At the r2SCAN+D4 level, AlTa$_{52}$Se$_{27}$ (space group I4) shows a ρ$_{calc}$ of 9.79 g/cc, a decomposition energy ΔE$_{d}$ (compound minus competing phases) of 73 meV/atom and a DOS at the Fermi level of 0.62 per eV per atom.
According to r2SCAN+D4, SiTe2 (space group P63mc) has an E$_{form}$ of 0.04 eV/atom.
At the r2SCAN+rVV10 level, Cs2NbI4F2 (space group I4/mmm) shows a cell volume per atom of 39.0 Å³/atom.
According to DFT (PBEsol), Ba$_{2}$YBiO$_{6}$ (space group R-3) has a ρ$_{calc}$ of 7.11 g/cc and a decomposition energy ΔE$_{d}$ (compound minus competing phases) of -77 meV/atom.
At the r2SCAN+rVV10 level, the (010) facet of LiCuAl$_{2}$Se$_{4}$ (space group Pc) shows a χ (semilocal DFT) of 3.44 eV and an E$_{vac}$ − E$_{VBM}$ (semilocal DFT) of 5.75 eV.
According to RPBE, AlB2-type MgB2 (space group P6/mmm) (remark: +1.44 eV and +1.81 eV on other faces) has a RPBE ΔE$_{ads}$(*C) of 3.00 eV.
At the hybrid DFT (HSE06) level, RhSnCl$_{5}$ (space group P2$_{1}$) shows a calculated E$_{g}$^dir of 3.25 eV.
At the DFT (r2SCAN) level, the (031) facet of MoPt2-type VPt$_{2}$ shows a WF of 4.94 eV.
At the DFT (r2SCAN) level, Ti$_{2}$Co$_{2}$SnSb (space group P-4m2) shows a ρ$_{calc}$ of 7.39 g/cc, a decomposition energy ΔE$_{d}$ (compound minus competing phases) of 59 meV/atom, a cohesion energy of 4.56 eV/atom and a DOS at the Fermi level of 0.96 per eV per atom.
According to r2SCAN+D4, TiP$_{2}$O$_{6}$F$_{2}$ (space group P-3m1) has a magnetic moment per atom of 0.00 μB/atom.
At the r2SCAN+rVV10 level, La$_{2}$Sn (space group I4/mmm) shows a bulk modulus B of 48 GPa.
According to DFT (r2SCAN), Zr$_{4}$AlN$_{2}$ (space group Cmcm) has an elongation of the equilibrium crystal shape of 1.07, a flatness of the crystal's equilibrium form of 1.02, a Wulff area ratio A$_{hkl}$/A$_{total}$ for the dominant form of 34 %, a ⟨γ⟩_Wulff of 1.89 J/m^2, a formation energy at a particle size of 5 nm of -1.048 eV/atom and a Wadell sphericity of the Wulff polyhedron of 0.94.
According to RPA, on RPBE's structures, the (111) facet of NiPt$_{2}$Cu (space group P4/mmm) (sites: 1) has a RPA adsorption energy of H of -0.47 eV.
According to r2SCAN+rVV10, SrY$_{2}$Te$_{4}$ (space group P2/m) has a shear modulus of 22 GPa and a Young's modulus of 55 GPa.
At the DFT (r2SCAN) level, Pt$_{3}$PbSn$_{5}$ (space group P4/nmm) shows a shear modulus of 23 GPa and a Young's modulus of 64 GPa.
According to DFT (r2SCAN), the (111) surface of Hf2V2Si3 (space group P21/c) has a WF of 3.86 eV.